Simulation summary

- YScPd (P-62m, hexagonal), (10-10) slab, 12.2 Å thick film: HSE06 density of states within about 0.2 eV of the Fermi level 0.870 states/eV per atom
- CsH2I (Pmmn, orthorhombic), (100) slab, 10.8 Å thick film: LDA (remark: doubtful: it includes the strain energy of another functional's geometry) surface energy 0.2 J/m2